Computed values

Compound & Symmetry & Method & Remark & Energy of mixing from Bi3Te4 and Bi3S4 in the R-3m structure [meV/atom] \\
\hline
ordered Bi$_{3}$Te$_{1.5}$S$_{2.5}$ & Cm & PET-OMat-S (machine-learned potential) & doubtful: it includes the strain energy of another functional's geometry & 10.72 \\
ordered Bi$_{3}$Te$_{3.5}$S$_{0.5}$ & Cm & rev-vdW-DF2 & doubtful & 15.88 \\